Calculated properties

| crystal | symmetry | functional | remark | energy of mixing from HfB2 and NbB2 in the P6/mmm structure [meV/atom] |
|---|---|---|---|---|
| HfNb3B8 | P6/mmm | DFT (PBE) | doubtful | 3.26 |